DFT results

r2SCAN gives TiMnAs in P-62m, hexagonal an Im ε_inter at ħω = 3 eV of 12 and an Im ε_inter at ħω = 5 eV of 8.7.
r2SCAN predicts that Ti5MnCo4 in P4/mmm, tetragonal has an Im ε_inter at ħω = 3 eV of 28 and an Im ε_inter at ħω = 5 eV of 9.6.